When a N-on-Al antisite defect in AlN (charge 0, Cs symmetry, atom: the defect's N, with 3 N as neighbours) is calculated with RPBE at r²SCAN's lattice, the highest single-atom vibrational wavenumber with all other atoms frozen is 614 cm^-1.
We ran RPBE at r²SCAN's lattice on a N dopant on an O site in alpha-quartz SiO₂ in P3₂21 (charge 0, C1 symmetry, atom: the defect's N, with 2 Si as neighbours) and found that its highest single-atom vibrational wavenumber with all other atoms frozen is 943 cm^-1.
We ran DFT (r2SCAN) on a W dopant on a Hf site paired with a C dopant on an O site in monoclinic HfO₂ in P2₁/c (charge 0, at a 3-fold site of O, C1 symmetry, atom: the defect's C, with 1 W, 2 Hf and 4 O as neighbours) and found that its highest single-atom vibrational wavenumber with all other atoms frozen is 1088 cm^-1, its second-highest vibrational wavenumber from the single-atom partial Hessian (all other atoms frozen) is 587 cm^-1 and its Einstein-oscillator wavenumber ν̃_E for one atom vibrating along its axis of smallest force constant in an otherwise rigid lattice is 361 cm^-1.
We ran DFT (r2SCAN) on the H interstitial paired with a Zn-on-Ga antisite defect in InGaZnO₄ in P2/m (Ga and Zn ordered in rows, charge 0, Cs symmetry, atom: the defect's H, with 1 O as neighbours) and found that its highest single-atom vibrational wavenumber with all other atoms frozen is 3465 cm^-1, its second-highest vibrational wavenumber from the single-atom partial Hessian (all other atoms frozen) is 848 cm^-1 and its Einstein-oscillator wavenumber ν̃_E for one atom vibrating along its axis of smallest force constant in an otherwise rigid lattice is 784 cm^-1.
When a P dopant on a Si site paired with an O dopant on a N site in β-Si₃N₄ (charge -2, C1 symmetry, atom: the defect's O, with 2 Si as neighbours) is calculated with HSE06 at r²SCAN's lattice, the highest single-atom vibrational wavenumber with all other atoms frozen is 908 cm^-1.
We ran RPBE at r²SCAN's lattice on N on C's site next to a vacancy of Si in 4H-SiC in P63mc (4H polytype, charge -2, C1 but nearly Cs symmetry, atom: the defect's N, with 3 Si as neighbours) and found that its highest single-atom vibrational wavenumber with all other atoms frozen is 758 cm^-1.
We ran DFT (r2SCAN) on the C interstitial paired with substitutional Ga in Si (charge -1, Cs symmetry, atom: the defect's C, with 3 Si as neighbours) and found that its highest single-atom vibrational wavenumber with all other atoms frozen is 983 cm^-1, its second-highest vibrational wavenumber from the single-atom partial Hessian (all other atoms frozen) is 694 cm^-1 and its Einstein-oscillator wavenumber ν̃_E for one atom vibrating along its axis of smallest force constant in an otherwise rigid lattice is 186 cm^-1.
We ran RPBE at r²SCAN's lattice on substitutional O paired with substitutional N in diamond (C) (charge +1, C3v symmetry, atom: the defect's N, with 3 C as neighbours) and found that its highest single-atom vibrational wavenumber with all other atoms frozen is 976 cm^-1.
We ran DFT (r2SCAN) on the H interstitial paired with a B dopant on a Si site in Si₂N₂O in Cmc2₁ (charge 0, C1 symmetry, atom: the defect's H, with 1 O as neighbours) and found that its highest single-atom vibrational wavenumber with all other atoms frozen is 3685 cm^-1, its second-highest vibrational wavenumber from the single-atom partial Hessian (all other atoms frozen) is 844 cm^-1 and its Einstein-oscillator wavenumber ν̃_E for one atom vibrating along its axis of smallest force constant in an otherwise rigid lattice is 317 cm^-1.